First-principles data

Task: estimate the r²SCAN result for BaHfF6 (barium hexafluorohafnate) (#67).
Answer: modulus of the hafnium nuclear quadrupole coupling e²Qq/h 1672 MHz and highest Hf NQR frequency 349 MHz

Q: What does r²SCAN give for Cu7Zn (Fm-3m)?
A: The shear modulus G is 51.4 GPa, the elastic modulus is 139 GPa, the ν is 0.35, the ρ is 9.07 g/cm³, the bulk modulus −V(∂P/∂V) is 156 GPa and the universal anisotropy is 2.4.

Q: What does r²SCAN give for Ti2Al (#62)?
A: The mean Ti Bader volume is 14.3 Å³ and the mean Al Bader volume is 21.3 Å³.

Q: What does r2SCAN+U shifted to the HSE06 gap give for NiScTeO6 (#102)?
A: The calculated absorption onset relative to the band gap is 0.09 eV, the photon energy hν at the 10 per micron onset of direct absorption is 2.23 eV, the α_dir(589 nm) is 3.1 per μm and the ideal solar cell efficiency η (thickness L = 0.5 μm, direct absorption) is 22.8 %.

Task: estimate the r2SCAN+rVV10 result for C13H9BrN2O2 (#4).
Answer: mean C Bader volume 9.8 Å³, mean H Bader volume 5.4 Å³, mean O Bader volume 17.6 Å³, mean N Bader volume 13.8 Å³ and mean Br Bader volume 33.5 Å³

Q: What does r2SCAN+U+rVV10 give for Rb3MnCl6 (#14)?
A: The b-axis hole effective mass is 2.6 m_0 and the hole effective mass along the a axis is 3.3 m_0.

Task: estimate the r2SCAN+U+rVV10 result for KTiSnCl6 (#15).
Answer: hole effective mass along the a axis 1.4 m_0 and b-axis hole effective mass 12 m_0

Q: What does r²SCAN give for η-W6Co6C?
A: The magnetic moment is 0.74 μ_B/atom.

Q: What does HSE give for Na2UO2(BO3) (Cmcm)?
A: The calculated band gap is 3.56 eV.

Task: estimate the r²SCAN result for SrCuPuS3 (#63).
Answer: modulus of the copper nuclear quadrupole coupling e²Qq/h 7.35 MHz and highest Cu NQR frequency 3.97 MHz

Q: What does r²SCAN give for YBi(PO4)2 (I-4m2)?
A: The me* (∥ ab) is 0.84 m_0 and the effective mass of electrons along the crystallographic c axis is 6.7 m_0.

Q: What does r2SCAN+rVV10 give for Bi2SeS2 (#71)?
A: The C11 is 86.6 GPa, the C12 is 26.5 GPa, the C13 is 21.6 GPa, the C22 is 136 GPa, the C23 is 31.3 GPa and the C33 is 40.6 GPa.